First-principles data

## orthorhombic LaPdGa [#62]
DFT-r2SCAN results
shear modulus: 23 GPa
Young's modulus: 63 GPa

## hexagonal GdHg3 [#194], (11-20) face
DFT-r2SCAN results
work function: 4.04 eV

## monoclinic Ba4GaO [#11]
DFT-r2SCAN results
remark: the magnetic order is undecided
net moment: 0.00 μB per atom

## tetragonal Li2CdTiO4 [#91], neutral v_O, O-rich regime
DFT-r2SCAN results
defect formation energy: 4.08 eV

## Ca6TiO8 [Fm-3m]
r2SCAN+U results
bulk modulus: 115 GPa

## orthorhombic Mg2ZnS3 [#36], gap: HSE06, wavelength: 589, thickness: 500
an independent-particle absorption spectrum (r2SCAN, shifted to HSE06's gap) results
computed height of the onset of absorption above the band gap: 0.05 eV
refractive index at 589 nm: 2.13
birefringence at 589 nm: 0.017

## monoclinic CaY2Te4 [#10]
DFT-r2SCAN results
density: 4.95 g/cm³
energy above competing phases: 11 meV/atom
cohesive energy: 4.52 eV/atom

## trigonal NaNi2S2 [#164]
DFT-r2SCAN results
shear modulus: 32 GPa
Young's modulus: 84 GPa